Calculations on aluminium tantalate [Cmc2<sub>1</sub>] (-3% [001] uniaxial strain) with DFT (LDA) (remark: doubtful) yield an electron effective mass of 2.23 m0.